{"formula": "C49 hafnium disilicide", "sg": "Cmcm, #63", "case": "face: (0 1 0), rich: Si", "xc": "r²SCAN", "surface energy of the lowest termination of (010) at the Si-rich limit [J/m²]": 1.74}
{"formula": "tetragonal strontium nickel molybdate", "xc": "HSE", "computed least direct gap [eV]": 3.38}
{"formula": "CaGdO2", "sg": "R-3m, #166", "case": "interstitial nitrogen", "xc": "r²SCAN", "remark": "with one O atom pushed out of its site", "volume that one added N atom takes up [Å³]": 20.5}
{"formula": "wolframite indium tantalate", "xc": "HSE", "computed least direct gap [eV]": 5.53, "computed band gap with spin-orbit coupling [eV]": 5.35}
{"formula": "Fe2Co3Al", "sg": "P-3m1, #164", "xc": "r²SCAN", "density [g/cm³]": 7.69, "energy above competing phases [meV/atom]": -1, "cohesive energy [eV/atom]": 4.85, "states at Fermi level [per eV per atom]": 0.15}
{"formula": "Hf3Ni3Sb4", "sg": "I-43d, #220", "xc": "GGA-PBEsol", "shear modulus [GPa]": 75, "Young's modulus [GPa]": 191}
{"formula": "(110) CuInSnS4 surface", "sg": "P4322, #95", "case": "slab: large", "xc": "the study of adsorption in HSE06+D4 (starting from r2SCAN+rVV10's structures)", "adsorption energy of H by HSE06+D4 [eV]": 0.22}
{"formula": "CsHoCdTe3", "sg": "Cmcm", "xc": "r2SCAN+rVV10", "formation energy [eV/atom]": -1.29}
{"formula": "stannite Cu2BeSnSe4", "sg": "I-42m", "xc": "HSE", "computed band gap [eV]": 0.62}
{"formula": "Ga2BiSb", "sg": "I-42d, #122", "xc": "r2SCAN+rVV10", "computed band gap [eV]": 0.00}
{"formula": "EuNb8O14", "sg": "Pbam, #55", "xc": "r²SCAN", "formation energy [eV/atom]": -2.76}
{"formula": "Sm2(SeO3)3", "sg": "P-1", "case": "(100) surface", "xc": "r²SCAN", "remark": "4f levels left out", "ionization energy [eV]": 6.78}
{"formula": "Y7Au3", "sg": "P63mc, #186", "xc": "r²SCAN", "largest atomic moment [μB]": 0.25, "magnetisation [T]": 0.09, "size of the spin polarisation at Fermi level [%]": 1}
{"formula": "Y2P4O13", "sg": "C2/c, #15", "xc": "r2SCAN+rVV10", "formation energy [eV/atom]": -2.93}
{"formula": "In3AlAs4", "sg": "P-43m, #215", "case": "chromium at the indium position", "xc": "the study of a defect (r2SCAN+rVV10, against HSE06's band edges)", "defect's formation energy in mid-gap, under the growth that favours it [eV]": 1.46}
{"formula": "Ca2Au3Sb", "sg": "Pmm2, #25", "xc": "r²SCAN", "volume [Å³/atom]": 23.3}